First-principles data

We ran r²SCAN+rVV10//rev-vdW-DF2 on an adlayer of atomic O on Si-terminated MnP-type RhSi(011) (axes b < a < c) (1.58 nm² cell) (remark: not checked against measurements) and found that its average formation energy per adsorbate with respect to O2 gas, 0.6 adsorbates/nm² is -2.30 eV.

When an O atom (bonded to 2 In and 1 Zn; 3.55 Å from the defect) at interstitial H (charge -1; as H on metal; nearest metals In at 1.9 Å, In at 2.0 Å, Ga at 2.8 Å, In at 3.0 Å and In at 3.1 Å) in a-In–Ga–Zn–O with cation ratio In:Ga:Zn = 4:1:1 is calculated with r2SCAN meta-GGA (remark: not checked against measurements; a learned potential made the glass; usually not the lowest form at this charge; without the cell's charged background, about 0.2 eV higher per unit of positive charge; with the core hole its sign may differ), the initial-state O 1s binding energy relative to the average for oxygen in the defect-free film is -0.70 eV and the O 1s binding energy shift in the initial-state approximation, relative to the same atom without the defect is -0.11 eV.

When a C atom (bonded to 3 H and C) of intact adsorbed (1,3-cyclohexadiene)(methylcyclopentadienyl)iridium on Ir(111)-(2×2) with 0.25 ML of O in fcc sites (adsorbed at an areal density of 0.98/nm²) is calculated with PBEsol ΔSCF on r²SCAN+rVV10 geometries (remark: its lab check passed, but had no case like this; the hole is probably overscreened in this small cell), the C 1s XPS peak position on a Fermi-referenced binding-energy scale calibrated with one measured line is 285.96 eV.

We ran CCSD(T)//ωB97X-D3(BJ) on the gas-phase dissociative ionization e⁻ + SiH2(OMe) → SiH2 + OCH3⁺ (rearranged) + 2 e⁻ (remark: not checked against measurements) and found that its thermodynamic energy threshold E_thr at 0 K is 10.86 eV.

When a vacuum-separated HfO2 (010) slab containing 6 cation planes and constructed from the non-centrosymmetric orthorhombic structure (space group Pca2_1) (polar axis: c, adsorbates: none) is calculated with r²SCAN+rVV10 (remark: not checked against measurements), the layer-resolved ECoN averaged over both slab faces, cation layer 1 from the surface is 5.4, the layer-resolved ECoN averaged over both slab faces, cation layer 2 from the surface is 6.8 and the layer-resolved ECoN averaged over both slab faces, cation layer 3 from the surface is 6.9.

When the reaction TiCpCl3* → TiCpCl2* + Cl* on Si-terminated C54-TiSi2(111) precovered with 18.4 Si per nm² (lateral cell area: 1.36 nm²) is calculated with harmonic transition-state theory on r²SCAN+rVV10//rev-vdW-DF2 (remark: the same calculation in rev-vdW-DF2 missed its lab check on clean surfaces' barriers; the surface itself rearranges; the layer rearranges into a lower form than its reference; an adsorbed state may be short-lived; the layer is metastable; only an estimate, as no saddle converged; may be too fast, as any rise to the separated fragments isn't counted; a reactant or product has no intact minimum), the 300 °C reverse rate constant per site at unit coverages, log10(k/s⁻¹) is 0.7.

When rock-salt GaN doped with 8.33 at.% Lu (cation basis) (fully relaxed, single Ga44Lu4N48 SQS) is calculated with HSE06 on r²SCAN+rVV10 geometries (remark: this method missed its lab check), the theoretical energy gap (counting any defect levels) is 1.86 eV.

When the loss of one H atom from adsorbed N2H4 to the Mo(110) surface, leaving NH2NH* and H*, at a NH precoverage of 7.1 per nm² (lateral cell area: 1.12 nm²) is calculated with RPBE//rev-vdW-DF2 (remark: the layer rearranges into a lower form than its reference; the layer has a lower arrangement that the search missed; the layer rearranges into a higher form than its reference, and a lower one may exist; the search may have missed a lower arrangement of the layer), the reverse activation barrier from the separately adsorbed products is 1.79 eV.

When Ga_Co in CaF2-type cobalt disilicide is calculated with r2SCAN meta-GGA (remark: not checked against measurements), the principal value of the isotropic elastic dipole tensor, P (positive = expansive) is 11.7 eV.

When one impact of a neutral 25 eV Ar atom on Cl-terminated Si0.5Ge0.5(100)-(2×1) (one Cl per dimer atom) (target at 0 K, bombarded at normal incidence, line of incidence 1.58 Å from Cl (1.9 Å above the surface) and 1.82 Å from Si (2.5 Å deep), depth zero at the highest host atom, negative on the vacuum side) is calculated with r²SCAN molecular dynamics (remark: one trajectory, not a mean), the r(projectile–nearest atom) at t = 1.2 fs is 3.66 Å, the r(projectile–nearest atom) at t = 7.1 fs is 3.09 Å, the r(projectile–nearest atom) at t = 13 fs is 2.56 Å, the r(projectile–nearest atom) at t = 19.1 fs is 2.12 Å, the r(projectile–nearest atom) at t = 24.4 fs is 1.95 Å and the r(projectile–nearest atom) at t = 25.8 fs is 1.94 Å.

When brookite TiO2 with 1 Ba substituting for Ti and 1 O vacancy per 8 formula units (lowest in energy of the arrangements tried, cell shape and volume relaxed) is calculated with DFT-LDA (remark: the same calculation in r2SCAN+rVV10 missed its lab check; the rutile cell is partly reconstructed; the brookite cell is probably only metastable; the brookite cell is partly reconstructed; these methods wrongly put other TiO2 phases below rutile; the brookite cell's phonons weren't tested), the ΔE vs. rutile is -45.7 meV per formula unit.

When the reaction Si-O + H2O → Si-OH + H-O of one molecule with one Si-O bond in Si27C18O45H54 model of organosilicate glass (SiCOH) with a methyl-to-silicon ratio of 2:3 (lowest-lying among such bonds considered) is calculated with PBE0-D3(BJ) on r²SCAN+rVV10 geometries (remark: barely checked against measurements; the glass is a bond-switching model; probably about 0.2 eV too low, to judge by coupled cluster on molecules), the ΔE‡ (relative to the separated gas molecule and glass) is 0.94 eV.

When Au ad-cluster of 3 atoms on W(110) (unreacted adsorbed state) is calculated with r²SCAN+rVV10 (remark: this method missed its lab check), the energy of the heaped or upright form less the flat-lying form is 1.22 eV.

We ran ωB97M-V//ωB97X-D3(BJ) on the gas-phase dissociation SiH2(NEt2)2⁺ → SiH2(NEt2) + NEt2⁺ (rearranged) (remark: not checked against measurements) and found that its energy of dissociation at 0 K is 1.58 eV.

We ran HSE06 on r²SCAN geometries on a Zn atom (neighbours O at 1.95, 1.98 and 1.99 Å; nearest metal Zn at 2.65 Å; 2.04 Å from the defect) at an O vacancy holding one H (charge 0; as H on metal; the missing O was bonded to 1 In and 3 Zn; nearest metals Zn at 2.0 Å, Zn at 2.2 Å, Zn at 2.3 Å, In at 2.4 Å and Zn at 2.7 Å) in amorphous In-Zn oxide (In:Zn = 1:2) (remark: not checked against measurements; a learned potential made the glass; it may ionize in a larger cell; the isotropic part lacks core polarization; this form is never the stable one in HSE06) and found that its isotropic value of the ⁶⁷Zn hyperfine A tensor is 250 MHz, its ⁶⁷Zn HFC tensor principal value of least magnitude is 237 MHz, its ⁶⁷Zn hyperfine coupling A_yy (intermediate-magnitude principal value) is 241 MHz and its ⁶⁷Zn hyperfine principal value (largest in magnitude) is 271 MHz.

We ran HSE06 on r²SCAN geometries on an In atom (bonded to 5 O; to 6 O without the defect; 2.63 Å from the defect) at an O vacancy holding one H (charge +1; as H on metal; the missing O was bonded to 1 In, 2 Ga and 1 Zn; nearest metals Ga at 1.8 Å, Zn at 1.9 Å, In at 2.6 Å, Ga at 2.9 Å and Ga at 3.3 Å) in a-In–Ga–Zn–O with cation ratio In:Ga:Zn = 1:3:6 (remark: such values missed their lab check, which had only other elements; a learned potential made the glass; includes a lasting rearrangement of the glass) and found that its ¹¹⁵In nuclear quadrupole coupling constant (C_Q) is 343 MHz.

We ran optB88-vdW//r²SCAN+rVV10 on the reaction [C5H7O2]* + MoCl5 → Cl* + [C5H7O2]MoCl4* at a full inhibitor layer of acetylacetone (enol) (bound by Hacac + OH* → C5H7O2* + H2O; 3.0 per nm²), less one molecule per cell, on hydroxylated monoclinic ZrO2(-111) facet bearing 4.5 bridging OH groups per square nanometer (slab cell with a surface area of 1.33 nm²) (remark: not checked against measurements; other bonds change too; the reference layer relaxed to a lower form) and found that its reaction energy from the separated reactants to the adsorbed products is -0.20 eV.

When the gas-phase dissociative electron attachment e⁻ + TiCpF3 → TiF3 + Cp⁻ is calculated with ωB97M-V//ωB97X-D3(BJ) (remark: not checked against measurements), the thermodynamic energy threshold E_thr at 0 K is 1.20 eV.

When F in place of one Ti atom 2.2 Å below the Ti(0001) surface (F relaxes off the site) is calculated with rev-vdW-DF2 (remark: magnetic, but relaxed without spin; metastable, as a structure with a displaced host atom lies over 1 eV lower), the h_F above the clean-surface top atomic plane is -1.38 Å, the deviation of the fluorine atom from the regular lattice position is 1.13 Å, the closest fluorine–titanium contact distance is 2.10 Å, the AIM atomic charge q_F is -0.88 e and the largest atomic displacement in the host lattice is 0.68 Å.

When the gas-phase reaction AlH2(EtCp) → AlH2(cyclo[C(CH2)CHCHCHCH]) + CH3 is calculated with ωB97M-V//PBE0-D3(BJ) (remark: not checked against measurements), the ΔH_rxn at 298 K is 325.5 kJ mol⁻¹.

We ran rev-vdW-DF2 on an ordered monolayer of the aminosilane C6H17NSi (O-H* + R-SiMe2(NMe2) → O-SiMe2R* + HNMe2, R = ethyl) on α-quartz SiO2(0001) with 9.7 geminal silanols per nm² (3.25 molecules per nm², 2 per cell) and found that its average number of molecule–surface bonds is 1 per molecule and its average Si(molecule)–O(surface) bond distance is 1.69 Å.

When an O atom (bonded to 4 Zn; 2.13 Å from the defect) at an O vacancy holding one H (charge -1; as H on metal; the missing O was bonded to 4 Zn; nearest metals Zn at 1.6 Å, Zn at 1.8 Å, Zn at 1.9 Å, Zn at 2.1 Å and Zn at 2.9 Å) in amorphous Ga-Zn oxide (Ga:Zn = 1:2) is calculated with HSE06 on r²SCAN geometries (remark: such values missed their lab check; a learned potential made the glass; it may ionize in a larger cell; metals trap two of the electrons, and in HSE06 such forms are almost never as stable as charge +1), the C_Q(¹⁷O) is 0.44 MHz.

We ran LAK + Landauer transport on Mg substituting for Ni at the Σ3 (112)[1-10] symmetric tilt grain boundary in CsCl-type NiAl (4.98 solute atoms/nm²) (remark: the same calculation in r2SCAN missed its lab check on pure metals' clean boundaries; the solute changed the boundary's structure; may not be converged) and found that its solute contribution to the specific grain boundary resistance is 0.142 fΩ m², its specific resistance (resistance × area) is 0.448 fΩ m², its electron reflection coefficient R (mean) is 31.9 % and its Landauer–Büttiker conductance per unit area is 0.7118 ×10¹⁵ S/m².

We ran r²SCAN on HSE06 geometries on B on Si's site next to interstitial Fe in diamond cubic Si (Fd-3m) (charge 0, spin 3/2, about C3v symmetry, nucleus: Si with 1 B at 2.13 Å, 3 Si at 2.37 to 2.47 Å and 1 Fe at 2.56 Å, 2.56 Å from the atom with the most spin, mean of 3 alike) (remark: the isotropic part lacks core polarization) and found that its ²⁹Si a_iso is -3.26 MHz and its A_dip(²⁹Si) (A∥ = A_iso + 2A_dip) is -1.38 MHz.

When the band of the Mo-O stretch of O bonded to Mo and Ru (one mode per cell) at the reacting site after the step MoOCl4 → MoOCl3* + Cl* on bare Ru(0001) surface (A_cell = 1.0 nm²) is calculated with r²SCAN+rVV10 (remark: the product may have lower forms), the ⟨d⟩ of the stretching bonds is 1.775 Å and the axial component of the bond's Cartesian interatomic force constant is 27.2 eV/Å².

We ran B2GP-PLYP-D3(BJ)//ωB97X-D3(BJ) on dissociative attachment (e + TiF → Ti + F⁻, gas phase) (remark: not checked against measurements; a ground state's spin is unsure) and found that its thermodynamic energy threshold E_thr at 0 K is 2.35 eV.

When an isolated [110] wire in vacuum, 1.84 nm in diameter, of AlIr (Pm-3m) (longitudinal transport at 300 K, one 84-atom Al42Ir42 unit per period) is calculated with PBEsol on rescaled r²SCAN geometries (remark: not checked against measurements; the k-mesh may miscount a channel), the ballistic Landauer conductance is 11.0 G₀, the ballistic conductance per unit cross-sectional area is 0.322 ×10¹⁵ S/m², the ballistic conductance per area normalized to the bulk value is 1.00 and the relative conductivity σ/σ_bulk (constant-τ approximation, same τ for both) is 0.444.

We ran harmonic transition-state theory on rev-vdW-DF2 on the elementary step SiH2OH* + * → SiH2* + OH* on tetragonal WSi2(112) with Si termination (remark: this method missed its lab check on barriers) and found that its decadic logarithm of the forward rate coefficient in s⁻¹ at 200 °C is 12.2, its decadic logarithm of the forward rate coefficient in s⁻¹ at 300 °C is 12.3, its decadic logarithm of the forward rate coefficient in s⁻¹ at 400 °C is 12.4 and its 300 °C reverse rate constant per site at unit coverages, log10(k/s⁻¹) is 8.4.

We ran HSE06 hybrid DFT on amorphous indium zinc oxide (In:Zn = 1:5 in atomic ratio) with interstitial hydrogen (E_F at CBM, ½H2 as reference state, 150-atom structure no. 2) (remark: a learned potential made the glass; not checked against measurements) and found that its min. E_f over sites (charge state +1) is -1.29 eV, its formation energy E_f at the most favorable site for charge -1, with the -1 state restricted to the hydride is 1.18 eV and its formation energy of a hydroxyl with two nearby trapped electrons at the most stable site in charge state -1 is 1.12 eV.

When gaseous Al(dmap)Cl2 (10 Pa in 100 Pa of N2, dmap: 1-dimethylamino-2-propoxide) is calculated with unimolecular rate theory on ωB97M(2)//PBE0-D3(BJ) (remark: the same calculation in ωB97M-V missed its lab check on main-group rates), the lg(k/s⁻¹) at 100 °C, total for one-step unimolecular decomposition is -23.2, the lg(k/s⁻¹) at 200 °C, total for one-step unimolecular decomposition is -14.4, the lg(k/s⁻¹) at 300 °C, total for one-step unimolecular decomposition is -9.5, the lg(k/s⁻¹) at 400 °C, total for one-step unimolecular decomposition is -5.9 and the temperature for a total one-step unimolecular decomposition rate of 0.01 s⁻¹ is 540 °C.

We ran transition-state theory on rev-vdW-DF2//r²SCAN+rVV10 (no better than guessing on published processes) on the initial uptake of bis(cyclopentadienyl)ruthenium after the inhibitor butanethiol (100 Pa; a layer with a one-molecule gap in each cell wherever it stays) on bare Cu(111) against SiOCH (modelled by methylated amorphous SiO2 with 2.8 Si-CH3 and 1.4 OH per nm²) (partial pressure of the precursor: 10 Pa) (remark: this method missed its lab check on sticking probabilities; first steps on ideal surfaces, not a film's selectivity; one patch of a glass that a learned potential made; the slab may have a lower form; this approach missed its lab check on selectivity; uptake on Cu(111) is rough; uptake on SiOCH may be too low) and found that its lg of the substrate-to-substrate uptake rate ratio, Cu(111) divided by SiOCH, T = 150 °C is -6.4 and its lg of the substrate-to-substrate uptake rate ratio, Cu(111) divided by SiOCH, T = 250 °C is -6.0.

We ran r2SCAN meta-GGA on a Zn atom (bonded to 4 O at 1.90 to 2.11 Å) in a-In–Ga–Zn–O with cation ratio In:Ga:Zn = 5:1:6 (non-defective cell, melt-quench realization 4) (remark: such values missed their lab check; a learned potential made the glass) and found that its ⁶⁷Zn NQCC (C_Q) is 28.8 MHz and its quadrupolar asymmetry is 0.29.